Calculated properties

When intermetallic Zr₂AuAl₃ (space group No. 166) is calculated with DFT (r2SCAN), the volume is 18 Å³/atom.
When LuFeSi (space group P4/nmm) is calculated with hybrid DFT (HSE06), the density of states within about 0.2 eV of the Fermi level is 0.497 states/eV per atom, the shear modulus (Hill average) is 76.24 GPa, the Young's modulus (Hill average) is 187.2 GPa, the elastic constant C11 is 267.6 GPa, the elastic constant C12 is 65.97 GPa and the elastic constant C13 is 62.13 GPa.
When 3R β-CuCNS (space group R3m) is calculated with DFT (r2SCAN), the onset of strong absorption (10 per μm) is 3.502 eV, the reflectance at 589 nm is 17.41 %, the refractive index at 589 nm is 2.432, the extinction coefficient at 589 nm is 0.000, the refractive index at 193 nm is 1.503 and the extinction coefficient at 193 nm is 0.630.
We ran MACE-MPA-0 (machine-learned potential) on intermetallic Co₂Cu (space group No. 164) and found that its bulk modulus is 176 GPa.